DFT results

FeMnLiO₄ in Pmn2₁, no. 31 was studied in r2SCAN+U, where its ρ equals 4.42 g/cm^3.
Within r2SCAN+U+rVV10, MnCl₂ in Pn3̄m, no. 224 is found to have a maximum magnetic moment on an individual atom of 4.31 Bohr magnetons, a saturation magnetization of 0.00 T and an E(lowest non-FM order) − E(FM) of -49 meV per magnetic atom.
In₂CuPd₂Tb in P3̄m1, no. 164 was studied in DFT (PBE), where its modulus of rigidity equals 26 GPa and its modulus of elasticity equals 72 GPa.
Within r2SCAN meta-GGA, MgRh6Sb4 in P-6m2 is found to have an atomic volume of 18.4 Å³/atom.